DFT results

When SeO₂ [Pmc2₁] (-1% equibiaxial strain in (010)) is calculated with r2SCAN+D3(BJ), the onset of the high-absorption region (α ≥ 10/μm) is 4.473 eV, the R(589 nm) is 13.75 %, the refractive index at 589 nm is 2.179, the optical extinction coefficient at a wavelength of 589 nm is 0.000, the refractive index at 193 nm is 2.296 and the optical extinction coefficient at a wavelength of 193 nm is 1.288. When unstrained SeO2 (P42/mbc) is measured, the refractive index is 1.76 (at 589 nm). When Rb2CdGeSe4 [I-4] (on the lattice of K2CdGeSe4) is calculated with r2SCAN, the onset of the high-absorption region (α ≥ 10/μm) is 2.751 eV, the R(589 nm) is 19.94 %, the refractive index at 589 nm is 2.614, the optical extinction coefficient at a wavelength of 589 nm is 0.021, the refractive index at 193 nm is 1.920 and the optical extinction coefficient at a wavelength of 193 nm is 1.357. We ran r2SCAN+rVV10 on SnGeO₂ [Pc] (under biaxial strain of +1% in the (010) plane, other dimensions fixed) and found that its onset of the high-absorption region (α ≥ 10/μm) is 3.227 eV, its R(589 nm) is 20.86 %, its refractive index at 589 nm is 2.681, its optical extinction coefficient at a wavelength of 589 nm is 0.006, its refractive index at 193 nm is 1.644 and its optical extinction coefficient at a wavelength of 193 nm is 1.260. When Pb₂SnZnSe₄ [Pm] (using the Pb₂SnZnS₄ cell parameters) is calculated with PBEsol, the onset of the high-absorption region (α ≥ 10/μm) is 1.576 eV, the R(589 nm) is 43.26 %, the refractive index at 589 nm is 4.393, the optical extinction coefficient at a wavelength of 589 nm is 1.373, the refractive index at 193 nm is 1.303 and the optical extinction coefficient at a wavelength of 193 nm is 2.086.